r2SCAN meta-GGA run on Ti2IrPd (space group Fm-3m) finished: ⟨q_Bader⟩(Ti) = 1.51 e, ⟨q_Bader⟩(Ir) = -1.98 e, ⟨q_Bader⟩(Pd) = -1.03 e
r2SCAN meta-GGA run on SrCu8As4 (space group I4/m, #87) finished: ⟨q_Bader⟩(Sr) = 1.47 e, ⟨q_Bader⟩(Cu) = 0.18 e, ⟨q_Bader⟩(As) = -0.72 e
r2SCAN meta-GGA run on BaMnPoO6 (space group P312, #149) finished: ⟨q_Bader⟩(Ba) = 1.71 e, ⟨q_Bader⟩(Mn) = 1.99 e, ⟨q_Bader⟩(Po) = 2.95 e, ⟨q_Bader⟩(O) = -1.11 e
r2SCAN meta-GGA run on Rh2NbGa (space group I4/mmm, #139) finished: ⟨q_Bader⟩(Rh) = -0.80 e, ⟨q_Bader⟩(Nb) = 1.38 e, ⟨q_Bader⟩(Ga) = 0.22 e
r²SCAN+rVV10 run on CsAg5Cl8 (space group P-1, #2) finished: ⟨q_Bader⟩(Cs) = 0.88 e, ⟨q_Bader⟩(Ag) = 0.71 e, ⟨q_Bader⟩(Cl) = -0.56 e
r2SCAN meta-GGA run on Mg6CdZnO8 (space group P4/mmm) finished: ⟨q_Bader⟩(Mg) = 1.75 e, ⟨q_Bader⟩(Cd) = 1.23 e, ⟨q_Bader⟩(Zn) = 1.30 e, ⟨q_Bader⟩(O) = -1.63 e
r2SCAN meta-GGA run on CeNiSn (space group P6_3/mmc, #194) finished: ⟨q_Bader⟩(Ce) = 1.44 e, ⟨q_Bader⟩(Ni) = -0.69 e, ⟨q_Bader⟩(Sn) = -0.75 e
r2SCAN meta-GGA run on Ba2Zr2O5 (space group Imma, #74) finished: ⟨q_Bader⟩(Ba) = 1.44 e, ⟨q_Bader⟩(Zr) = 2.07 e, ⟨q_Bader⟩(O) = -1.40 e
r2SCAN meta-GGA run on KZrF5 (space group P-1, #2) finished: ⟨q_Bader⟩(K) = 0.92 e, ⟨q_Bader⟩(Zr) = 2.89 e, ⟨q_Bader⟩(F) = -0.76 e
r2SCAN meta-GGA run on Ti3VAl2 (space group Cmmm, #65) finished: ⟨q_Bader⟩(Ti) = 0.79 e, ⟨q_Bader⟩(V) = -0.46 e, ⟨q_Bader⟩(Al) = -0.95 e
r2SCAN meta-GGA run on NiRu2Ir2 (space group C2/c, #15) finished: ⟨q_Bader⟩(Ni) = 0.21 e, ⟨q_Bader⟩(Ru) = 0.19 e, ⟨q_Bader⟩(Ir) = -0.30 e
r2SCAN meta-GGA run on LiNpTi2O8 (space group C2/m, #12) finished: ⟨q_Bader⟩(Li) = 0.91 e, ⟨q_Bader⟩(Np) = 2.99 e, ⟨q_Bader⟩(Ti) = 2.32 e, ⟨q_Bader⟩(O) = -1.07 e
r2SCAN meta-GGA run on MoCrGaC (space group P-6m2, #187) finished: ⟨q_Bader⟩(Mo) = 0.83 e, ⟨q_Bader⟩(Cr) = 1.01 e, ⟨q_Bader⟩(Ga) = -0.33 e, ⟨q_Bader⟩(C) = -1.51 e
r²SCAN+rVV10 run on Y3BiSe2 (space group P-3m1) finished: ⟨q_Bader⟩(Y) = 1.68 e, ⟨q_Bader⟩(Bi) = -1.71 e, ⟨q_Bader⟩(Se) = -1.67 e
r2SCAN meta-GGA run on Sc2Zn15In2 (space group R-3m) finished: ⟨q_Bader⟩(Sc) = 1.51 e, ⟨q_Bader⟩(Zn) = -0.18 e, ⟨q_Bader⟩(In) = -0.13 e
r²SCAN+rVV10 run on C31H41ClCuN5O (space group P1, #1) finished: ⟨q_Bader⟩(N) = -1.28 e, ⟨q_Bader⟩(H) = 0.05 e, ⟨q_Bader⟩(Cu) = 0.71 e, ⟨q_Bader⟩(C) = 0.18 e, ⟨q_Bader⟩(O) = -1.26 e, ⟨q_Bader⟩(Cl) = -0.72 e